DFT results

Calculations on orthorhombic TaRu (#65) with HSE yield a density of states within about 0.2 eV of the Fermi level of 0.628 states/eV per atom and a mean Fermi velocity of 5.380 10⁵ m/s.